trigonal CuInSn in #156 | PET-OMat-S (machine-learned potential) | average volume per atom 21.9 Å3/atom
monoclinic HfTiNb2N4 in #10 | LAK | average volume per atom 10.9 Å3/atom
rhombohedral Sc3GaO6 in #146 | PET-OMAD-S (machine-learned potential) | average volume per atom 11.1 Å3/atom
monoclinic ScAlN2 in #12 | PET-OMat-S (machine-learned potential) | average volume per atom 10.1 Å3/atom
trigonal PdCr2RuP4 in #164 | MACE-MPA-0 (machine-learned potential) | average volume per atom 13.2 Å3/atom
hexagonal CoBC in #187 | PET-OMat-S (machine-learned potential) | average volume per atom 7.7 Å3/atom
cubic Ni3N4 in #227 | PBEsol | average volume per atom 8.8 Å3/atom
CuFeSiO4 in Pnma | PBE+U | average volume per atom 11.3 Å3/atom